Computed values

When the short-circuited Ru(0001)/Pca2_1-Hf0.5Zr0.5O2(111)/Ru(0001) heterostructure (6 cation planes thick, ordered alloy, hcp Ru strained to fit the film, abrupt single-domain model, polarization counted from cubic fluorite, with 1/2 N added for each outermost cation at its top interface, polarized toward the top interface) is calculated with r²SCAN+rVV10 (remark: the same calculation in HSE06 missed its lab check), the electron SBH at the interface on the tail side of the polarization vector is 1.87 eV, the Schottky barrier for electrons ΦBn (P toward the contact) is 2.16 eV, the hole injection barrier at the electrode from which the polarization points away is 2.72 eV and the hole Schottky barrier height with polarization pointing toward the interface is 2.43 eV.
When Si lattice sites left vacant at random in PdSi in No. 62 (6.2 per 100 lattice sites, or 12% of the Si sites) is calculated with r²SCAN on PBEsol geometries (remark: a cell changed shape, which a film might not allow), the approximate Si share of the projected DOS at the Fermi level is 22 % and the approximate Pd share of the projected DOS at the Fermi level is 78 %.
We ran CCSD(T)//ωB97X-D3(BJ) on gaseous Mo(N2) (name: (dinitrogen)molybdenum) and found that its ionisation energy (vertical) is 7.04 eV.
When an N atom (in C6H19N3OTa; bonded to 2 C and Ta; N-C 1.46 Å, N-Ta 1.98 Å; one of 2 alike) of the adsorbed product of the step O-Ta(NMe2)4* + H2O → O-Ta(NMe2)3(OH)* + HNMe2 (earlier: Ta(NMe2)5 binds at O-H and loses NMe2 as HNMe2) on α-cristobalite SiO2(101) with 4.9 Q³ silanols/nm² (coverage 0.61 per nm²) is calculated with r²SCAN ΔSCF on r²SCAN+rVV10 geometries (remark: not checked against measurements; the product may have lower forms), the core-level N 1s binding-energy shift (relative to N bonded to 2 C and Ta in gaseous Ta(NMe2)5, the mean over its unlike such atoms) is 1.17 eV, the initial-state part of the N 1s shift (relative to N bonded to 2 C and Ta in gaseous Ta(NMe2)5, the mean over its unlike such atoms) is 1.63 eV and the final-state (screening) part of the N 1s shift (relative to N bonded to 2 C and Ta in gaseous Ta(NMe2)5, the mean over its unlike such atoms) is -0.46 eV.
When single Zn atom on freestanding monolayer h-BN with a tetravacancy (one B and its three nearest neighbours missing) is calculated with r²SCAN+rVV10 (remark: this method missed its lab check), the binding energy at the most stable site, relative to the free atom (positive = bound) is 0.21 eV, the ETS − E_free atom for penetration through the sheet is 1.63 eV, the relative energy of the deepest site (zero: Zn atom in its bulk) is 1.47 eV, the ΔETS for passing through the sheet (ref. bulk Zn) is 3.32 eV, the most favorable site energy, adatom on the perfect sheet as reference is -0.07 eV and the saddle-point energy for permeation through the sheet, relative to an adatom on the pristine sheet is 1.77 eV.
We ran rev-vdW-DF2 on SiH3OCH(CH2N(CH3)2)(CH3) adsorbed on Ni/Si-terminated NiSi(010) (axes b < a < c) and found that its maximum C–N bond distance in the adsorbate is 1.51 Å, its adsorbate C–O bond length is 1.47 Å, its adsorbate O–Si bond length is 1.80 Å and its maximum Si–H bond distance in the adsorbate is 1.75 Å.
We ran r²SCAN with half a core hole on an O atom (of a hydroxyl; neighbours Zn at 2.01 Å (which has 4 O), In at 2.17 Å (5 O), In at 2.30 Å (6 O); H at 1.002 Å; 1.0 Å from the defect) at interstitial H (charge +1; as a hydroxyl; nearest metals Zn at 2.2 Å, Ga at 2.5 Å, In at 2.7 Å, In at 2.7 Å and In at 2.7 Å) in amorphous indium gallium zinc oxide with an atomic ratio of In:Ga:Zn = 5:1:3 (remark: such values missed their lab check; a learned potential made the glass; the structure isn't a minimum in HSE06) and found that its change in oxygen K-edge X-ray absorption onset energy from that of the same atom without the defect is 2.26 eV and its O K-edge NEXAFS centroid shift referenced to the same atom without the defect is 1.33 eV.
We ran RPBE//rev-vdW-DF2 on Ir(CH2CHCH2)2(CH2CCH2)/IrSi(011), Si-terminated, axes b < a < c (remark: the same calculation in rev-vdW-DF2 missed its lab check) and found that its formation energy referenced to solid Ir and gas-phase CH4 and H2 is 10.84 eV.